LAK ΔSCF on r2SCAN geometries gives a Hf atom (bonded to 5 O at 2.03 to 2.29 Å and 1 N at 2.14 Å; bonded to the added N; 3.0 Å into the amorphous HfO2 from the electrode's outer plane) at N on O's site (2.1 Å into the amorphous HfO2 from the electrode's outer plane) in a stack of amorphous HfO2 layer between (001)-oriented TaN electrodes with an additional 4.8 oxygen atoms per square nanometre (remark: atoms' shifts narrowly missed their lab check; one small model of the interface; the stack has a lower, rebuilt form; includes a wider rearrangement of the stack; without the defect, a final state screened by an electron from the metal, up to 1 eV under the poorly screened one; a final state screened by an electron from the metal, up to 1 eV under the poorly screened one; the frozen core made Hf's shifts 21% too large in test molecules) a Hf 4f binding energy shift with respect to the same atom without the defect of -0.40 eV.

CCSD(T)//ωB97X-D3(BJ) predicts that the gas-phase reaction BCl3 + (CH3)3CNH2 → BCl2NHC(CH3)3 + HCl (remark: the same calculation in ωB97M-V missed its lab check on activation energies) has an enthalpy of activation at 298 K (singlet pathway, from separated reactants) of 5.9 kJ/mol.

ωB97X-D3(BJ) predicts that the gas-phase reaction BCl(NH2)2 + NH3 → B(NH2)3 + HCl has an entropy of activation at 298 K and 1 bar (singlet pathway, from separated reactants) of -145.1 J/(mol K) and a zero-point energy correction to the activation enthalpy from separated reactants (singlet pathway) of 11.0 kJ/mol.

rev-vdW-DF2 predicts that transfer of the CH3N(CH3)CH2CHN(CH3)CH3 ligand from adsorbed Ni(CH3N(CH3)CH2CHN(CH3)CH3) to the Ni(111) surface, giving Ni* and CH3N(CH3)CH2CHN(CH3)CH3* (remark: this method puts whole depositions too far uphill) has a reaction energy for separately adsorbed reactants and products of 0.27 eV.

r2SCAN molecular dynamics predicts that the recoil ejection of O from the surface of bare rutile SnO2(110) (kick 50° from the outward normal at a random open azimuth to the O atom, which has 2 O-Sn bonds to the surface and is outermost, 1.29 nm² cell at 0 K, one trajectory after a recoil of 7.515 eV) has an increase in potential energy at t = 9.06 fs of 2.33 eV, an increase in potential energy at t = 20.76 fs of 4.26 eV, an increase in potential energy at t = 39.56 fs of 5.35 eV, an increase in potential energy at t = 63.69 fs of 5.41 eV and an increase in potential energy at t = 93.25 fs of 5.47 eV.

HSE06 ΔSCF on r2SCAN+rVV10 geometries predicts that a Si atom (in SiH2; bonded to 2 H, and to 2 O of the surface) of the adsorbed product of the step O-H* + O-SiH3* → (O)2SiH2* + H2 (earlier: SiH3(NiPr2) binds at O-H and loses NiPr2 as HNiPr2) on hydroxylated α-Al2O3(0001), with 15.3 bridging OH per nm² (coverage 0.73 per nm²) (remark: not checked against measurements; the product may have lower forms) has a Si 2p3/2 core-level shift with respect to gaseous SiH3(NiPr2) (its Si bound to 3 H and N) of -0.92 eV.

HSE06 predicts that Si substituting for In in Al3As4In (P-43m) (an ordered alloy) has a minimum Si–As interatomic distance in charge state +1 of 2.40 Å, a magnitude of the Si displacement from its lattice site for defect charge +1 of 0.02 Å, a minimum Si–As interatomic distance in charge state -1 of 2.41 Å and a magnitude of the Si displacement from its lattice site for defect charge -1 of 1.36 Å.

r2SCAN with HSE06 band edges gives Si substituting for S in zinc blende ZnS (F-43m) (remark: may be too deep; such peaks were too low in GaN) a peak photon energy emitted if electron capture by the +1 charge state is radiative of 1.87 eV.

RPBE on rescaled rev-vdW-DF2 geometries predicts that stepped Mo(321) with one Mo atom at a depth of 2.3 Å replaced by Sc (remark: the same calculation in rev-vdW-DF2 missed its lab check on pure metals) has a substitution energy E_sub (Sc on the Mo site, elemental solid reference states) of 0.00 eV and a ΔE_seg (this site minus the equivalent site at 4.0 Å depth) of 0.02 eV.

PBE0-D3(BJ) on r2SCAN+rVV10 geometries gives the reaction Si-O + HBr → Si-Br + H-O of one molecule with one Si-O bond in amorphous SiOₓ with x = 1.75 (modelled as Si40O70) (at one 1.64 Å bond picked for a low product, with the attacked Si bonded to 4 O, and the leaving O to 2 Si at an angle of 128° to the bond) (remark: the same calculation in r2SCAN+rVV10 missed its lab check on reaction energies; the glass is a bond-switching model) a reaction energy ΔE referenced to the isolated molecule and the bare glass, negative if favorable of -0.49 eV.

LC-ωPBE-D3(BJ)/SMD//B3LYP-D4 predicts that the aqueous cleavage of the Ge-H bond of Ge(GeH3)3-H (a cluster model of germanium) by OH⁻ with N(CH3)4⁺ (3 further explicit waters, etchant at 1 mol/L, its parts already together, direct path with no adduct) (remark: this method missed its lab check) has a free energy of the pre-reaction complex with respect to the isolated reactants at 25 °C of 17.1 kJ/mol, a ΔG(INT) relative to isolated reactants (bond cleaved, new group on central atom, T = 25 °C) of 115.6 kJ/mol, a G_rel of the 2nd TS (H transfer, 25 °C, reference: reactants at infinite separation) of 117.3 kJ/mol and a product-complex free energy at 25 °C, referenced to the free reactants of 15.7 kJ/mol.

PBEsol predicts that the band of the Si-O stretch of OH bonded to Si (mixed with the bend of OH bonded to Si; motion of the slab's own bonds; the highest in wavenumber of 3 such; one mode per cell) at the reacting site after the step O-H* + SiMe3Cl → O-SiMe3* + HCl on a-SiO2 terminated by OH at an areal density of 4.1 nm⁻² (1.5 nm² cell) (remark: not checked against measurements; one small patch, and a learned potential made the glass; the product may have lower forms) has an infrared intensity I_⊥ (per cell, field perpendicular to the surface plane) of 2.8 km/mol.

optB88-vdW//rev-vdW-DF2 predicts that CH2NC(ads) → CH2(ads) + CN(ads) on C54-TiSi2(131), Si/Ti-terminated, Miller indices referred to axes a < b < c (remark: the same calculation in rev-vdW-DF2 missed its lab check) has a transition-state energy relative to the adsorbed reactant of 1.00 eV.

r²SCAN gives a Ga atom (neighbours O at 1.80, 1.88, 1.89 and 1.92 Å; nearest metal Ga at 3.04 Å) in a-In–Ga–Zn–O with cation ratio In:Ga:Zn = 1:2:1 (defect-free, quenched sample 5) (remark: not checked against measurements; a learned potential made the glass) a ΔE_B(Ga 1s, initial state) with respect to the pristine-film Ga average of 0.54 eV.

HSE06 predicts that a Si vacancy with added H near the interface of SiO2 on Si(001) (model 2) (2.7 Å into the Si from interface 1) (remark: one site in one model; this method missed its lab check) has an isotropic hyperfine coupling constant A_iso of the 29Si nucleus with the most spin density, charge state 0 of -214.9 MHz.

PBEsol on r2SCAN geometries predicts that Be on Si's site in WSi2 (I4/mmm) (remark: not checked against measurements; may not be converged with the cell's size) has a Be impurity formation energy, referenced to bulk Be and bulk Si of 0.41 eV.

transition-state theory on PBEsol with r2SCAN+rVV10's prefactor gives a Mg adatom on W(100) (remark: the same calculation in r2SCAN+rVV10 missed its lab check on barriers) a hopping rate per path in the easiest direction at 25 °C of 3500 s⁻¹, a hopping rate per path in the easiest direction at 100 °C of 240000 s⁻¹, a hopping rate per path in the easiest direction at 250 °C of 3e+07 s⁻¹ and a hopping rate per path in the easiest direction at 400 °C of 4.4e+08 s⁻¹.

LDA predicts that Gd-doped antipolar orthorhombic Pbca HfO2 with 6.25% Gd on the cation sites and 1.56% charge-compensating O vacancies on the O sites (clamped to the polar phase's (001) plane at -1% biaxial strain, in its own lowest orientation, one quasi-random Hf30Gd2O63 cell) (remark: not checked against measurements) has a total energy difference with respect to the Pca2_1 ferroelectric film of -14.4 meV per formula unit.

TASK on r2SCAN+rVV10 geometries predicts that 2H-WSe2 (P63/mmc) containing 2.0×10²¹ cm⁻³ substitutional Br_Se defects (6.25% of Se sites) (bulk layered crystal, periodic array of neutral dopants, at the undoped r2SCAN+rVV10 lattice, no spin-orbit coupling) (remark: not checked against measurements; the sampled k-points may miss some valleys) has an E_F − E_CBM of the pure host at equal electron concentration with a homogeneous compensating background charge of 0.233 eV.

r2SCAN+rVV10 gives the etch step (*N)2(*NH)SiF + HF(g) + HF(g) → (*N)2SiF2 + *NH2 + HF(g) (HF breaking the Si-N back bond (to *NH), with a second HF as the proton's relay) on amorphous Si3N4 with 4.3 NH2 and 4.3 NH per nm² (at the Si that starts bonded to F at 1.61, N at 1.70, N at 1.78 and N at 1.82 Å, whose 1.70 Å bond breaks, 1.16 nm² cell) (remark: a proton is already shared or passed in the adsorbed state; one patch of a glass that a learned potential made; one site of one small amorphous model; the saddle covers only a later part of the step; the surface is metastable, as it has a lower form) a barrier ZPE correction (referenced to the adsorbed initial state) of 0.02 eV.

HSE06 (partly with r2SCAN force constants) + T-matrix and Boltzmann transport predicts that Mo substituting for Ga in monoclinic gallia (tetrahedral Ga site, charge +1, 2 unpaired electrons, no free-carrier scattering, 1e20 defects/cm³, averaged over directions) (remark: the same calculation in r2SCAN missed its lab check on dopants that give free carriers; the defect's scattering is probably a little low; leaves out scattering by the defect's spin or reorientation) has a phononic thermal conductivity k_ph at 200 K of 17.3 W m-1 K-1, a phononic thermal conductivity k_ph at 400 K of 9.04 W m-1 K-1 and a phononic thermal conductivity k_ph at 600 K of 6.32 W m-1 K-1.

LAK on r2SCAN geometries predicts that an O atom (bonded to 4 In; 3.38 Å from the defect) at an O vacancy with one H 2.5 Å away (charge -1; as H on metal; the missing O was bonded to 3 In and 1 Ga; the metals nearest to the vacant site are Ga at 1.6 Å, In at 2.1 Å, In at 2.2 Å, In at 2.4 Å and In at 3.6 Å) in a-In–Ga–Zn–O with cation ratio In:Ga:Zn = 10:1:1 (remark: such values missed their lab check; a learned potential made the glass; the structure isn't a minimum in HSE06; metals trap two of the electrons, and in HSE06 such forms are almost never as stable as charge +1; the sign means little, as η is near 1) has a ¹⁷O C_Q of 2.36 MHz.

r2SCAN-D4/SMD//B3LYP-D4 predicts that the cleavage of the Ge–H bond in the Ge(GeH3)(SiH3)2–H cluster model of SiGe by OH⁻ in aqueous solution (3 further explicit waters, etchant at 1 mol/L, direct path with no adduct) (remark: this method missed its lab check; the change with temperature is unreliable; ωB97M-V's barriers for Ge and SiGe are far above those from measured etch rates) has a per-bond log10 TST rate (rate in s⁻¹) for 1 M etchant at T = 80 °C of -6.5.

r2SCAN with semicore states gives a Zn atom (bonded to 4 O at 1.95 to 2.07 Å) in a-In-Zn-O (cation ratio In:Zn = 1:2) (defect-free, quenched sample 4) (remark: such values missed their lab check; a learned potential made the glass) a C_Q(⁶⁷Zn) of -25.2 MHz.